According to DFT (r2SCAN), Ta3MoN2 in #156 has a formation enthalpy of -0.70 eV/atom.